First-principles data

[r²SCAN] LuIrSe3 (R-3): shear modulus G = 44 GPa, Young's modulus E = 113 GPa
[r²SCAN] USbAs (P4/nmm): shear modulus G = 49 GPa, Young's modulus E = 122 GPa
[r²SCAN] YAl2Si2 (P-3m1): shear modulus G = 46 GPa, Young's modulus E = 117 GPa
[r²SCAN] Gd2O2(SO4) (C2/c): shear modulus G = 51 GPa, Young's modulus E = 135 GPa
[GGA-PBE] BaRh4B4 (P42/n): shear modulus G = 76 GPa, Young's modulus E = 200 GPa
[r²SCAN+rVV10] K2Tl2Al3F13 (P-1): shear modulus G = 19 GPa, Young's modulus E = 50 GPa
[r²SCAN] LuHf2B6 (P6/mmm): shear modulus G = 235.5 GPa, Young's modulus E = 527 GPa
[r²SCAN] U2Co2Al (P4/mbm): shear modulus G = 33 GPa, Young's modulus E = 90 GPa
[r²SCAN+U] NbVF6 (P-1): shear modulus G = 17.3 GPa, Young's modulus E = 38 GPa
[GGA-PBE] inverse trirutile Cr2WO6: shear modulus G = 105 GPa, Young's modulus E = 269 GPa
[r²SCAN] LiTaTeO6 (R3): shear modulus G = 109 GPa, Young's modulus E = 253 GPa
[r²SCAN] Th3NiIr2Ga3 (P-62m): shear modulus G = 51 GPa, Young's modulus E = 135 GPa
[r²SCAN+rVV10] NaLaCl4 (P3), treated as non-magnetic: shear modulus G = 19.1 GPa, Young's modulus E = 49.8 GPa
[r²SCAN] ScIrAs (P-62m): shear modulus G = 77 GPa, Young's modulus E = 201 GPa
[GGA-PBE] GdCr2B6 (Immm): shear modulus G = 182 GPa, Young's modulus E = 432 GPa
[r²SCAN+rVV10] TlSe (P63/mmc): shear modulus G = 12.6 GPa, Young's modulus E = 34.9 GPa
[r²SCAN] TaFe3B2 (P6/mmm): shear modulus G = 114 GPa, Young's modulus E = 294 GPa
[GGA-PBE] rock-salt AlN: shear modulus G = 215 GPa, Young's modulus E = 503 GPa [measured: AlN (P63mc): shear modulus = 137 GPa (ceramic, 298 K, hot-pressed); AlN (hexagonal, P63mc): Young's modulus = 350 GPa (ceramic)]
[r²SCAN+rVV10] Li3EuSb2 (P-3m1): shear modulus G = 22 GPa, Young's modulus E = 55 GPa
[r²SCAN] Ti6PdCd2 (I4/mmm), treated as non-magnetic: shear modulus G = 47 GPa, Young's modulus E = 126 GPa
[r²SCAN] Gd3Pt5Se (I4/mmm): shear modulus G = 52 GPa, Young's modulus E = 137 GPa
[r²SCAN] U2Hf (P63/mmc), treated as non-magnetic: shear modulus G = 79.6 GPa, Young's modulus E = 194 GPa
[r²SCAN] La3Lu4Th4 (I4/mmm): shear modulus G = 25 GPa, Young's modulus E = 62 GPa
[r²SCAN+rVV10] rhombohedral HoOF: shear modulus G = 76 GPa, Young's modulus E = 198 GPa